First-principles data

1. Ag₄Au₄Te (#139): r2SCAN meta-GGA Ag 4d contribution to N(E_F) in states per eV per Ag atom 0.045, Au 5d contribution to N(E_F) in states per eV per Au atom 0.088, Te 5s contribution to N(E_F) in states per eV per Te atom 0.029, Te 5p contribution to N(E_F) in states per eV per Te atom 0.44
2. Sb₃Te (#25): r2SCAN+rVV10 Sb 5s contribution to N(E_F) in states per eV per Sb atom 0.046, Sb 5p contribution to N(E_F) in states per eV per Sb atom 0.50, Te 5s contribution to N(E_F) in states per eV per Te atom 0.064, Te 5p contribution to N(E_F) in states per eV per Te atom 0.27
3. Ag₆AlZn₅ (#65): r2SCAN meta-GGA Ag 4d contribution to N(E_F) in states per eV per Ag atom 0.037, Zn 3d contribution to N(E_F) in states per eV per Zn atom 0.004, Al 3p contribution to N(E_F) in states per eV per Al atom 0.39
4. Sc5Sn2Bi2 (Cmce): r2SCAN meta-GGA Sc 3d contribution to N(E_F) in states per eV per Sc atom 0.96, Sn 5s contribution to N(E_F) in states per eV per Sn atom 0.005, Sn 5p contribution to N(E_F) in states per eV per Sn atom 0.072, Bi 6s contribution to N(E_F) in states per eV per Bi atom 0.004, Bi 6p contribution to N(E_F) in states per eV per Bi atom 0.041